formula	functional	remark	Si–V pair migration energy along [1-100] (Ru sites) [eV]	Si–V pair migration energy along [22-4-3] (Ru sites) [eV]	Si interstitial/interstitialcy migration energy, [1-100] direction [eV]	Si interstitial/interstitialcy migration energy, [22-4-3] direction [eV]
Si diffusion along the (11-24)[1-100] symmetric tilt grain boundary in hcp Ru	DFT-PBEsol	the same calculation in r2SCAN missed its lab check	2.28	1.49	2.69	2.25